compound & space group & case & theory & remark & result \\
\hline
*(CH$_{3}$)$_{3}$CNH$_{2}$ → *(CH$_{3}$)$_{3}$CNH + *H on the N/Ti-terminated TiN(100) facet & - & - & r²SCAN+rVV10//rev-vdW-DF2 & not checked against measurements & ΔE of reaction with adsorbates at infinite separation 0.51 eV \\
bare RuAl(110) & - & surface Ru atom (bonded to 6 Al and 4 Ru; level with the surface's top heavy atom; one of 8 alike) & RPBE ΔSCF on r²SCAN+rVV10 geometries & its lab check passed, but had no case like this; its calibration, in a metal, may not carry over & Ru 3d5/2 core-level binding energy (CLBE, Fermi-level reference, aligned to one measured peak) 278.57 eV \\
Sn-alloyed SrTiO$_{3}$ perovskite with 2 Sn on the Ti sublattice per 8 formula units & - & one SQS supercell, zero stress, Cc symmetry, a$_{pc}$ ≤ b$_{pc}$ ≤ c$_{pc}$ & DFT-PBEsol & the same calculation in r2SCAN+rVV10 missed its lab check; the cell is polar, so this may be a frozen ferroelectric's response; omits the quantum motion that keeps real SrTiO3 non-polar & frequency of the soft mode polarized along a 125 cm-1; soft-mode frequency ω$_{s}$ in the b direction 40 cm-1; ω$_{soft}$ (E ∥ c) 40 cm-1; soft-mode fraction of the ionic dielectric constant along a 0.15; Δε$_{soft}$/ε$_{ion}$ along b 0.34; ratio of the soft-mode dielectric strength to the ionic permittivity along c 0.34 \\
gas-phase reaction Ir(EtCp)(cod) + NH3 → Ir(NH2)(cod) + EtCpH & - & cod: 1,5-cyclooctadiene & transition-state theory on ωB97M-V & not checked against measurements; the saddle lies below the separated products; a species has a lower, rearranged form; the barrier from the reactants' complex may be much higher & log10 of the rate per molecule in s⁻¹ at a co-reactant partial pressure of 100 Pa and 200 °C -16.6; log10 of the rate per molecule in s⁻¹ at a co-reactant partial pressure of 100 Pa and 300 °C -12.1; log10 of the rate per molecule in s⁻¹ at a co-reactant partial pressure of 100 Pa and 400 °C -10.0 \\
amorphous multicomponent oxide with In, Ga and Zn cations in a mole ratio of 10:1:1 & - & O atom (bonded to 4 In; 2.66 Å from the defect) at interstitial H (charge -1; as H on metal; nearest metals In at 1.9 Å, In at 1.9 Å, In at 2.4 Å, Zn at 2.7 Å and In at 3.0 Å) & HSE06 on r²SCAN geometries & such values missed their lab check; a learned potential made the glass; usually not the lowest form at this charge & ¹⁷O quadrupole coupling constant (C_Q) -2.34 MHz \\
amorphous ternary oxide containing indium and gallium in a mole ratio of 3 to 1 & - & In atom (bonded to 6 O; 3.88 Å from the defect) at interstitial H (charge -1; as a hydroxyl; nearest metals In at 2.6 Å, In at 2.8 Å, In at 2.8 Å, In at 2.9 Å and Ga at 3.0 Å) & DFT-r2SCAN & such values missed their lab check, which had only other elements; a learned potential made the glass; the structure isn't a minimum in HSE06; it may ionize in a larger cell; metals trap two of the electrons, and in HSE06 such forms are almost never as stable as charge +1; includes a lasting rearrangement of the glass; the sign means little, as η is near 1 & indium-115 quadrupolar coupling C_Q -114 MHz; quadrupole asymmetry parameter η 1 \\
Ir & Fm-3m & - & PBEsol + transition-state theory with r²SCAN vibrations & the same calculation in r2SCAN missed its lab check on diffusion in compounds, but not in pure metals & Arrhenius activation energy of the Ir net-transport diffusion coefficient (not the tracer one) at 300 °C 4.69 eV; log₁₀(D / cm² s⁻¹) for net Ir transport at 100 °C (non-tracer) -62.3; log₁₀(D / cm² s⁻¹) for net Ir transport at 300 °C (non-tracer) -40.2; log₁₀(D / cm² s⁻¹) for net Ir transport at 400 °C (non-tracer) -34.1 \\
t-phase HfO$_{2}$ (P42/nmc) with 3.12% Mg (cation-site basis) and 1.56% compensating O vacancies (O-site basis) & - & film constrained in plane to the (111) net of the polar phase, biaxially strained by +1%, own lowest-energy orientation, alloy modeled by one Hf$_{31}$MgO$_{63}$ SQS & r²SCAN+rVV10 & the tetragonal cell is distorted, and is tetragonal only on average & ECN of Mg 5.5; average first-shell bond length of Mg 2.112 Å; ECN of Hf 6.5; average first-shell bond length of Hf 2.129 Å; ECN of O 3.3; average first-shell bond length of O 2.130 Å \\
amorphous phase of InGaZnO$_{4}$ (3 K/ps quench) & - & O atom (neighbours Ga at 1.85 Å (which has 3 O), Ga at 1.93 Å (4 O), Ga at 1.94 Å (4 O); 3.0 Å from the defect) at an O vacancy (charge +1; the missing O was bonded to 1 In and 2 Ga; nearest metals Ga at 1.8 Å, Ga at 2.0 Å, In at 2.5 Å, In at 3.2 Å and Ga at 3.7 Å) & DFT-r2SCAN & not checked against measurements; a learned potential made the glass; this form is never the stable one in HSE06 & ¹⁷O isotropic hfcc -39.5 MHz; ¹⁷O hyperfine principal value (smallest in magnitude) -29.4 MHz; intermediate-magnitude principal value of the ¹⁷O hyperfine tensor -29.9 MHz; largest-magnitude principal value of the ¹⁷O hyperfine tensor -59.3 MHz \\
gas-phase reaction e + TiF(OH)$_{2}$ → Ti(OH)$_{2}$ + F⁺ + 2e & - & - & ωB97M-V//ωB97X-D3(BJ) & not checked against measurements & thermodynamic threshold energy at 0 K 23.77 eV \\
amorphous multicomponent oxide with In, Ga and Zn cations in a mole ratio of 3:1:2 & - & In atom (neighbours O at 2.13, 2.13, 2.17, 2.21 and 2.23 Å; H at 1.87 Å; nearest metal Ga at 3.12 Å; 1.87 Å from the defect) at interstitial H (charge 0; as H on metal; nearest metals Zn at 1.7 Å, In at 1.9 Å, In at 2.8 Å, Zn at 2.9 Å and Zn at 3.0 Å) & DFT-r2SCAN & a learned potential made the glass; the structure isn't a minimum in HSE06; this method's Ga and In couplings were 30 to 70% too small in two measured radicals; the isotropic part lacks core polarization; this form is never the stable one in HSE06 & ¹¹⁵In isotropic hyperfine coupling constant -36.0 MHz; ¹¹⁵In HFCC (smallest-magnitude principal component) 4.0 MHz; A$_{mid}$(¹¹⁵In) (hyperfine principal value of intermediate magnitude) -53.0 MHz; largest-magnitude eigenvalue of the In-115 hyperfine matrix -58.0 MHz \\
one K atom on free-standing monolayer h-BN with a single B vacancy whose 3 rim atoms are replaced by O & - & adsorbed state, 71-atom supercell of the sheet & r²SCAN+rVV10 & - & E$_{HOMO}$ − E$_{vac}$ (atom side) -2.41 eV; E$_{LUMO}$ − E$_{vac}$ (atom side) -1.77 eV \\